DFT (PBEsol) run on Al2BP2As (I-4m2), -1% uniaxial strain along [100] finished: V/N = 18 Å³ per atom